First-principles data

Mg (Im-3m) by r2SCAN + Boltzmann transport with electron-phonon scattering (remark: the lattice has imaginary phonons at 295 K in one or more functionals; the phonons aren't converged) => electron-phonon resistivity ρe-ph at T = 295 K 6.10 μΩ-cm, electron mean free path λ at 295 K, from the ρλ product and the phonon-limited resistivity 14.9 nm
L12 TiZn3 (Pm-3m) by optB88-vdW//rev-vdW-DF2 (remark: not checked against measurements) => enthalpy of formation at 298 K (harmonic approximation) -0.204 eV/atom
tin at the symmetric [001] tilt boundary Σ13 (510) of bcc molybdenum, substituting for Mo, 3.95 solute atoms per nm² by r2SCAN => minimum Sn-Mo distance 3.08 Å, nearest-neighbor Sn-Sn distance (shortest) 3.15 Å, Bader-analysis charge state of the tin solute (negative = electrons gained) -0.15 e, change in grain boundary normal expansion with respect to the clean boundary 0.23 Å
gas-phase reaction Al(N(CH3)2)2(EtCp) → Al(cyclo[C(CH2CH2)CHCHCHCH])(N(CH3)2) + HN(CH3)2 by optB88-vdW//PBE0-D3(BJ) (remark: the same calculation in ωB97M-V missed its lab check on main-group barriers; the saddle lies below the separated products; a bond opens before this saddle, over an unknown barrier) => Eyring activation enthalpy at 298 K (single step) 136.7 kJ mol⁻¹